Simulation summary

* W2Pt4Ni3 (C2/m), (001) surface, 15.1 Å film: BLYP density of states within about 0.2 eV of the Fermi level 0.616 states/eV per atom
* Fe7Co intermetallic (I4/mmm), (100) facet, 9.9 Å thick layer: GGA-PBEsol density of states within about 0.2 eV of the Fermi level 1.009 states/eV per atom, largest spin moment on one atom 2.673 μB
* RhNiCu4 intermetallic (P4/mmm), (110) facet, 3.6 Å thick layer: r²SCAN (remark: doubtful) density of states within about 0.2 eV of the Fermi level 0.697 states/eV per atom
* ScRhCu2 (I4/mmm): HSE density of states within about 0.2 eV of the Fermi level 0.252 states/eV per atom, mean Fermi velocity 6.294 10⁵ m/s
* NiSnBi intermetallic, slab cut parallel to the (11-20) plane, film thickness ~8 Å, plane indexed on the ordered lattice, Pb replacing the outermost Sn atoms: r²SCAN (remark: doubtful) density of states within about 0.2 eV of the Fermi level 0.501 states/eV per atom
* scandium hafnium carbide ScHf5C6 (C2/m), (010) facet, 9.8 Å thick layer: GGA-PBEsol density of states within about 0.2 eV of the Fermi level 0.378 states/eV per atom
* TaRh2Zn intermetallic (I4/mmm), (100) facet, 4.1 Å thick layer: r²SCAN density of states within about 0.2 eV of the Fermi level 0.766 states/eV per atom
* V3B2 (P4/mbm), (101) surface, 7.9 Å film: HSE density of states within about 0.2 eV of the Fermi level 0.325 states/eV per atom
* zirconium tantalum carbide ZrTa4C5 (I4/mmm): GGA-PBEsol density of states within about 0.2 eV of the Fermi level 0.302 states/eV per atom, shear modulus (Hill average) 223.1 GPa, Young's modulus (Hill average) 543.3 GPa, elastic constant C11 600.0 GPa, elastic constant C12 234.3 GPa, elastic constant C13 123.4 GPa [observed: ZrTa4C5 (Fm-3m): shear modulus 178 GPa (298 K, about 91% dense), Young's modulus 406.4 GPa (298 K, about 91% dense)]
* Ag8In intermetallic (I4/mmm), (001) facet, 6.2 Å thick layer: r²SCAN (remark: doubtful) density of states within about 0.2 eV of the Fermi level 0.290 states/eV per atom
* YCo4Sn2Ge4 (I-42m), (001) surface, 8.3 Å film: OFR2 density of states within about 0.2 eV of the Fermi level 0.605 states/eV per atom
* TaMo2S6 (Cm), sheet, 2 layers: r2SCAN+D3(BJ)-ATM density of states within about 0.2 eV of the Fermi level 0.285 states/eV per atom
* TiZnBi intermetallic (I4/mmm), (100) facet, 12.5 Å thick layer: GGA-PBEsol density of states within about 0.2 eV of the Fermi level 0.814 states/eV per atom
* NbMo2 intermetallic (P-3m1), (10-10) facet, 3.9 Å thick layer: r²SCAN (remark: doubtful) density of states within about 0.2 eV of the Fermi level 0.856 states/eV per atom
* HfTi2N2 (Immm), (010) surface, 6.1 Å film: GGA-PBEsol density of states within about 0.2 eV of the Fermi level 0.511 states/eV per atom
* YGe (Pnma), (100) surface, 11.8 Å film: GGA-PBEsol density of states within about 0.2 eV of the Fermi level 0.681 states/eV per atom